Calculated properties

- (10-10) surface of GaN with one NH2 group bonded to each outermost gallium and one hydrogen atom to each outermost nitrogen, band of the bend of NH bonded to Ga and Si (the lower in wavenumber of 2 such; one mode per cell) at the reacting site after the step N-H* + SiMe3(NMe2) → N-SiMe3* + HNMe2, 1.0 nm² cell: r²SCAN+rVV10 (remark: the product may have lower forms) harmonic wavenumber 637 cm^-1
- shorted metal-ferroelectric-metal structure of Pca2_1 ZrO2(001) with Ti-terminated TiN(111) as top and bottom electrodes, 8 cation planes thick, rock-salt TiN strained to fit the film, abrupt single-domain model, polarization counted from cubic fluorite, with 1/2 O added and 1/2 H added for each outermost cation at its top interface, polarized away from the top interface: PBEsol on r²SCAN+rVV10 geometries (remark: not checked against measurements; a band edge is near the Fermi level in r2SCAN+rVV10, so carriers may spill into the film; electrons in the film probably pin an interface's barrier; a band edge is near the Fermi level in r2SCAN+rVV10, so carriers may spill into the film in the reference capacitor; electrons in the film probably pin an interface's barrier in the reference capacitor) top-interface CBO shift from the stoichiometric-interface value 0.00 eV
- H_i in a-InGaZnO4 (quench rate 3 K/ps), mean over samples, Fermi level at the conduction band minimum, against ½H2: HSE06 hybrid DFT (remark: a learned potential made the glass; the activation energy is too high, to judge by measurements) sum of the lowest formation energy and the long-range migration barrier, charge +1 0.30 eV
- ferroelectric orthorhombic (Pca2_1) Hf0.5Zr0.5O2(111) sandwiched between short-circuited Rh(111) electrodes, 6 cation planes thick, ordered alloy, fcc Rh strained to fit the film, abrupt single-domain model, polarization counted from cubic fluorite, with 1/2 O removed and 1/2 N added for each outermost cation at its top interface: TASK on r²SCAN+rVV10 geometries (remark: not checked against measurements) up-minus-down polarization difference in n-type SBH, averaged over both electrodes -0.18 eV